First-principles data

the gas-phase protolysis Sc(MeCp)3 + HI → Sc(MeCp)2I + MeCpH (MeCpH: 1-methylcyclopentadiene) was studied in ωB97X-D3(BJ), where its reaction entropy at 298 K and 1 bar equals 48.4 J/(mol K) and its zero-point contribution to the reaction enthalpy equals 11.4 kJ/mol.